DFT results

* amorphous In-Ga oxide (In:Ga = 2:1), In atom (bonded to 5 O; 3.78 Å from the defect) at an O vacancy (charge 0; the missing O was bonded to 2 In and 1 Ga; nearest metals In at 1.7 Å, In at 1.9 Å, Ga at 2.0 Å, In at 3.6 Å and In at 3.8 Å): LAK on r2SCAN geometries (remark: such values missed their lab check, which had only other elements; a learned potential made the glass) ¹¹⁵In C_Q 282 MHz
* GaAs (110) face with all top gallium sites singly occupied by OH and all top arsenic sites singly occupied by hydrogen, surface O atom (bonded to Ga, and to Si of the adsorbate; level with the adsorbate-free surface's top heavy atom) beside the adsorbed product of the step O-H* + Si2Cl6 → O-Si(SiCl3)Cl2* + HCl (SiCl3 = trichlorosilyl), coverage = 0.74/nm2: PBEsol ΔSCF on r2SCAN+rVV10 geometries (remark: its lab check passed, but had no case like this; the surface is metastable, as it has a lower form; the product may have lower forms) binding energy E_b of the oxygen 1s level with respect to the vacuum level of the surface without adsorbates (calibrated to one measured line) 535.92 eV
* α-cristobalite SiO2(101) with 4.9 single silanols per nm², reaction O-AlMe2* + MeNH2 → O-AlMe(NHMe)* + CH4 (co-reactant's ligand exchange; following O-H* + AlMe3 → O-AlMe2* + CH4; the grafted Al is bonded to one O and one OH of the surface), 1.63 nm² cell: HSE06-D3(BJ)//r2SCAN+rVV10 with a ωB97M-V cluster correction (remark: r2SCAN+rVV10 missed its lab check on barriers) activation energy E_a measured from the adsorbed state 1.08 eV, saddle-point energy relative to the reactant asymptote -0.06 eV, reverse activation energy relative to the adsorbed products 0.47 eV
* non-crystalline In-Ga oxide of metal composition In:Ga = 1:5, Ga atom (neighbours O at 1.85, 1.85, 1.85 and 1.90 Å; nearest metal In at 2.95 Å; 2.27 Å from the defect) at an O vacancy with one H 3.9 Å away (charge 0; as H on metal; the missing O was bonded to 1 In and 2 Ga; the metals nearest to the vacant site are Ga at 1.8 Å, In at 1.8 Å, Ga at 2.3 Å, In at 3.3 Å and Ga at 3.5 Å): LAK on r2SCAN geometries (remark: not checked against measurements; a learned potential made the glass; the isotropic part lacks core polarization; this form is never the stable one in HSE06) A_iso(⁶⁹Ga) -37.5 MHz, principal value of A(⁶⁹Ga) with the smallest magnitude -33.5 MHz, ⁶⁹Ga hyperfine principal value (intermediate in magnitude) -39.3 MHz, largest-magnitude principal value of the ⁶⁹Ga hyperfine tensor -39.8 MHz
* low-density a-InGaZnO₄ (ρ = 5.24 g/cm³), O atom (neighbours Ga at 1.92 Å (which has 3 O), Zn at 1.93 Å (3 O), Zn at 1.94 Å (4 O), Zn at 2.08 Å (4 O); 2.83 Å from the defect) at an O vacancy (charge 0; the missing O was bonded to 2 Ga and 1 Zn; nearest metals Ga at 1.5 Å, Ga at 1.6 Å, Zn at 1.9 Å, Zn at 3.1 Å and Ga at 3.7 Å): r2SCAN with half a core hole (remark: such values missed their lab check; a learned potential made the glass) O K-edge onset energy relative to that of the same atom in the defect-free cell -0.56 eV, shift in the center of gravity of the O K-edge absorption relative to the same atom without the defect -0.27 eV
* IrCl₃ adsorbed on CH₃-precovered Ir(111) with 7.8 CH₃ per nm², slab cell with a surface area of 1.03 nm²: rev-vdW-DF2 (remark: this method missed its lab check on clean surfaces) adsorption energy, with more negative values meaning stronger binding -2.35 eV
* H atom transfer from adsorbed COOH to the Al-terminated Ni₂Al₃(101̄1) surface, leaving CO₂*: rev-vdW-DF2 O-H separation at the saddle point for the dissociating bond 1.24 Å, magnitude of the imaginary vibrational wavenumber at the saddle point, slab kept rigid 1353 cm^-1, net adsorbate charge at the transition state from Bader analysis -1.79 e, ZPE(TS) − ZPE(reactant state) -0.20 eV
* hexagonal BN, B_{N}–Be_{B} center, at the measured lattice, charge 0, spin 1/2, about Cs symmetry, nucleus: N with 3 B at 1.45 to 1.47 Å, 2.51 Å from the atom with the most spin, mean of 2 alike: HSE06 smallest-magnitude principal value of the ¹⁴N hyperfine tensor -0.85 MHz, intermediate-magnitude principal value of the ¹⁴N hyperfine tensor -1.07 MHz, largest-magnitude principal value of the ¹⁴N hyperfine tensor 2.07 MHz, core-polarization correction to the ¹⁴N Fermi-contact hyperfine coupling -0.76 MHz
* monoclinic ZrO2 (space group P21/c), Mo on Zr's site, in its lowest form at each charge: HSE06 (remark: the supercell may bias an open shell's anisotropy; not checked against measurements) ε(+2/+1) − E_VBM at ΔV/V = -1.5% (hydrostatic) 2.102 eV, ε(+2/+1) − E_VBM at ΔV/V = +1.5% (hydrostatic) 2.131 eV, thermodynamic transition level ε(+2/+1) relative to the valence band maximum under -2% biaxial strain in the (001) plane 2.256 eV, thermodynamic transition level ε(+2/+1) relative to the valence band maximum under +2% biaxial strain in the (001) plane 2.082 eV, Fermi level above E_V at which the stable charge state changes between +2 and +1, at -1% strain under uniaxial stress along [100] 2.136 eV, Fermi level above E_V at which the stable charge state changes between +2 and +1, at +1% strain under uniaxial stress along [100] 2.068 eV
* β-Si₃N₄, Rhᵢ center, charge -2, spin 1/2, about C3h symmetry, nucleus: Si with 4 N at 1.73 to 1.75 Å, 3.08 Å from the atom with the most spin, mean of 6 alike: HSE06 (remark: this charge is never the stable one; the isotropic part lacks core polarization) ²⁹Si isotropic hyperfine coupling constant 2.51 MHz, ²⁹Si anisotropic hyperfine parameter b (with A∥ = a + 2b) -0.29 MHz
* amorphous HfO2 on amorphous InGaZnO4, O atom (bonded to 3 Hf at 2.06 to 2.56 Å and 1 Zn at 2.13 Å; 2.2 Å from the defect's centre; 1.6 Å into the amorphous HfO2 from the interface) at an O vacancy (charge +2; 3.3 Å into the amorphous HfO2 from the interface) in a stack: r2SCAN ΔSCF on HSE06 geometries (remark: atoms' shifts narrowly missed their lab check; one small model of the interface) O 1s core-level shift with respect to the mean binding energy in the interior of a-HfO₂ without the defect 0.52 eV
* cyclo[C(CH₂)CHCHCHCH]* + * → cyclo[C(CH₂)CCHCHCH]* + H* on Si-terminated ZrSi₂(021), Miller indices referred to axes with c < a < b: harmonic transition-state theory on optB88-vdW//rev-vdW-DF2 (remark: the same calculation in rev-vdW-DF2 missed its lab check on barriers) log10 of the forward rate constant in s⁻¹ at 200 °C 5.7, log10 of the forward rate constant in s⁻¹ at 300 °C 7.0, log10 of the forward rate constant in s⁻¹ at 400 °C 7.9, log10 of the reverse rate constant in s⁻¹ at 300 °C, per site at unit coverages 3.3, base-10 logarithm of the reactive sticking coefficient at 300 °C 0.0